Crystal	Symmetry	System	Theory	Voronoi spin population of the atom [electrons]
ordered Hf0.5Zr0.5O2	Pc	magnesium–tungsten complex (Mg_Hf–W_Hf), polar orthorhombic phase, Hf and Zr in alternate (001) planes, charge -2, spin 1, about C1 symmetry, nucleus: Mg with 6 O at 2.07 to 2.30 Å, part of the defect, 3.57 Å from the atom with the most spin	PBEsol on HSE06 geometries	0.003